DFT results

CrSi2 (space group I4/mmm); r2SCAN+rVV10 with HSE06's edges; Φ_Bn at the GaN(10−10) interface (r2SCAN+rVV10, HSE06 band edges) 0.98 eV; hole Schottky barrier in contact with GaN(10−10) from r2SCAN+rVV10 using HSE06 band edges 2.27 eV
Zr2MoIn (space group P4/mmm); r2SCAN+rVV10 with HSE06's edges; Φ_Bn at the GaN(10−10) interface (r2SCAN+rVV10, HSE06 band edges) 1.09 eV; hole Schottky barrier in contact with GaN(10−10) from r2SCAN+rVV10 using HSE06 band edges 2.16 eV